According to PET-OMAD-S (machine-learned potential), orthorhombic CsPSSe2 (Immm) (+1.6% uniaxial strain along [100]) has an energy relative to the unstrained cell of 0.674 meV/atom and a uniaxial stress, positive in tension of 0.399 GPa.

According to DFT (LDA), tetragonal CdSiP2 (I-42d) (+1% biaxial strain in the (100) plane) has an energy relative to the unstrained cell of 1.436 meV/atom and a mean in-plane stress, positive in tension of 1.187 GPa.

According to DFT-r2SCAN, zincblende CdS (F-43m) (+1% biaxial strain in the (110) plane, other dimensions held) has an energy relative to the unstrained cell of 1.686 meV/atom and a mean in-plane stress, positive in tension of 1.322 GPa.

According to MS0, rhombohedral BaSiF6 (R-3m) (+2% uniaxial strain along [0001]) has an energy relative to the unstrained cell of 1.258 meV/atom and a uniaxial stress, positive in tension of 2.015 GPa.

At the GFN1-xTB (tight binding) level, trigonal ordered Ga0.5Al0.5As (P3m1) (+0.5% biaxial strain in the (0001) plane) shows an energy relative to the unstrained cell of 0.477 meV/atom and a mean in-plane stress, positive in tension of 0.660 GPa.

According to Stillinger-Weber (force field), tetragonal ordered Hg0.8Zn0.2S (I-4m2) (+0.5% uniaxial strain along [100]) has an energy relative to the unstrained cell of 0.142 meV/atom and a uniaxial stress, positive in tension of 0.371 GPa.

According to DFT-PBEsol, Sc5Al2N7 (R-3m) (+1.5% biaxial strain in the (0001) plane) has an energy relative to the unstrained cell of 7.449 meV/atom and a mean in-plane stress, positive in tension of 7.507 GPa.

According to BEEF-vdW, tetragonal TaTe4 (P4/mcc) (+3.38% shear strain between [110] and [001]) has an energy relative to the unstrained cell of 1.348 meV/atom and a shear stress of 0.432 GPa.